Computed values

* SiO2, slab cut parallel to the (001) plane, thickness ≈ 9 Å, Se substituted for the outermost O: HSEsol computed band gap Eg 3.49 eV
* Cd3Hg2S4Se (R3m), (11-20) surface, 8.5 Å film: PBEsol+D3 (remark: doubtful: it includes the strain energy of another functional's geometry) surface energy 0.54 J/m^2
* MgHf2O5 (Cmcm), (001) surface, 15.5 Å film: DFT (r2SCAN) E_vac − E_VBM 5.64 eV
* ThGaSi(1 0 0) surface (I-4m2), d_slab = 6.2 Å: r²SCAN+D3(BJ)-ATM surface energy 1.42 J/m^2
* ZrSiO4, slab cut parallel to the (001) plane, thickness ≈ 13 Å, S substituted for the outermost O: DFT-PBE computed band gap Eg 1.35 eV
* ordered PbCdS0.5Se1.5 (Pm): MACE-MPA-0 (machine-learned potential) Voigt–Reuss–Hill shear modulus 16.96 GPa, polycrystalline Young's modulus (Hill) 45.21 GPa, Poisson's ratio (Hill) 0.333
* rock-salt InN(0 0 1) surface (Fm-3m), d_slab = 4.7 Å: WC (remark: doubtful: it includes the strain energy of another functional's geometry) surface energy 0.92 J/m^2
* YBiI6 (R3): DFT (LDA) harmonic mean of the directional hole effective masses 1.412 m_0, Voigt–Reuss–Hill shear modulus 7.64 GPa, polycrystalline Young's modulus (Hill) 19.15 GPa, elastic stiffness coefficient c11 25.71 GPa, elastic stiffness coefficient c12 8.80 GPa
* V2MnCoSb2 (R3m), (11-20) surface, 8.3 Å film: DFT-PBE (remark: doubtful) E_vac − E_VBM 4.27 eV
* Al2O3 (R-3), (11-20) surface, 9.6 Å film: DFT-PBEsol E_vac − E_VBM 7.34 eV
* ordered Hg0.75Zn0.25Se0.5Te0.5 (Cm): Stillinger-Weber (force field) K0 51 GPa
* ordered Sn0.25Ge0.75F2 (C2): SevenNet-0 (machine-learned potential) polycrystalline shear wave velocity 1.235 km/s, ΘD (elastic) 156.9 K
* hexagonal CdTe(11-20) surface, d_slab = 11.5 Å: DFT (r2SCAN) surface energy 0.24 J/m^2
* ordered Mg0.25Cd0.25Zn0.25Hg0.25Te (Aem2): DFT (r2SCAN) formation energy per atom -0.59 eV atom⁻¹
* ScAgSn (P31m), neutral scandium-site vacancy, supercell of 27 atoms: DFT-PBEsol electronic DOS in a window of about ±0.4 eV centered on the Fermi energy 0.419 states/eV per atom
* PtInGa (F-43m), (110) surface, 4.4 Å film: DFT-PBEsol electronic DOS in a window of about ±0.2 eV centered on the Fermi energy 0.583 states/eV per atom
* rock-salt LiCl(0 0 1) surface, d_slab = 15.4 Å: LAK computed smallest valence-to-conduction band gap at the same k-point 6.817 eV [observed: bulk LiCl (NaCl structure, Fm-3m): band gap = 9.4 eV]
* ZrSn3Se8, 2D slab: revPBE E_vac − E_VBM 6.11 eV
* In2GaP3 (P3m1), Ge substituting for In (site 2 of 2), 1 in 8: WC (remark: doubtful: it includes the strain energy of another functional's geometry) substitution energy 0.93 eV
* Hf2Ti4C3N3 (P1), neutral antisite titanium on the hafnium sublattice (next to 4 C and 2 N), supercell of 24 atoms: DFT (r2SCAN) mean radial shift ⟨Δr⟩ of the defect's first neighbours (negative if inward) -0.041 Å, largest displacement of a host atom 0.047 Å
* ordered Cs0.5K0.5Br0.5I0.5 (Pmm2), neutral bromine-site vacancy, biaxially strained by +1% in the (100) plane (ordered-cell indices), supercell of 32 atoms, chemical potentials of the pure elements: DFT-PBEsol E_f 3.93 eV
* HfPt2S6, 2D slab: DFT (r2SCAN) EA 4.68 eV
* InGaO3 (R3c): DFT-PBEsol computed band gap Eg 1.70 eV [observed: InGaO3 (β-Ga2O3 type, C2/m): band gap = 3.3 eV (approximate)]
* PbTe, slab cut parallel to the (010) plane, thickness ≈ 8 Å, S substituted for the outermost Te: DFT-PBEsol average nearest-neighbor distance 2.937 Å, geometric thickness (center to center of the outermost atoms) 5.204 Å, dNN between a substituted site and the rest of the film 2.895 Å